Calculated properties

Calculations on Nb2SiTe4 (space group P21/c, No. 14) (temperature: 600, bands: hse06, carriers: electrons, doping: 19) with strained cells' stresses (r²SCAN+rVV10) yield a longitudinal (P-wave) modulus fed into AMSET of 73 GPa. Calculations on ordered Mg0.25Zn0.75Sb (space group Pc, No. 7) (temperature: 600, bands: hse06, carriers: holes, doping: 19) with strained cells' stresses (r²SCAN+rVV10) yield a longitudinal (P-wave) modulus fed into AMSET of 90 GPa.